{"formula": "Sc6WO12", "sg": "R-3, rhombohedral", "case": "(0001) plane strained biaxially by -1.2%", "xc": "DSH", "calculated smallest direct gap [eV]": 5.663}
{"formula": "CdSnSTe", "sg": "P4/mmm", "xc": "DFT (PBEsol)", "formation energy [eV/atom]": -0.28}
{"formula": "Sn2Cu5S7", "sg": "C2", "case": "+2.4% biaxial strain in the (100) plane, other dimensions held", "xc": "WC", "density of states within about 0.4 eV of the Fermi level [states/eV per atom]": 0.388, "energy relative to the unstrained cell [meV/atom]": 11.48, "mean in-plane stress, positive in tension [GPa]": 3.714}
{"formula": "SrBi2O6", "sg": "P-31m, trigonal", "case": "ε_[11-20] = +1%, uniaxial", "xc": "GW (G0W0@r2SCAN)", "calculated smallest direct gap [eV]": 3.052, "median energy of the optical transitions [eV]": 8.938}
{"formula": "lanthanum disilicate (La2Si2O7)", "sg": "C2/m, monoclinic", "xc": "DFT (r2SCAN)", "calculated band gap [eV]": 5.11}
{"formula": "La2Ni3MnSi4", "sg": "P-4m2", "xc": "DFT (PBEsol)", "volume [Å³/atom]": 15.9}
{"formula": "TaCu2", "sg": "Immm, orthorhombic", "xc": "BEEF-vdW", "formation energy [eV/atom]": 0.18}
{"formula": "MoSiC2", "sg": "P-4m2, tetragonal", "xc": "DFT (r2SCAN)", "remark": "without LO-TO splitting", "highest zone-center phonon frequency [cm-1]": 708}